Calculated properties

According to r2SCAN+SOC, a neutral Mg-on-In antisite (MgIn) (site 1 of 2) in In3Rh4Mg in No. 139 (cell size N_atoms = 32) has an electronic DOS in a window of about ±0.4 eV centered on the Fermi energy of 0.253 states/eV per atom.
According to r2SCAN meta-GGA, Cu2Ag7 in No. 12 has an electronic DOS in a window of about ±0.4 eV centered on the Fermi energy of 0.258 states/eV per atom.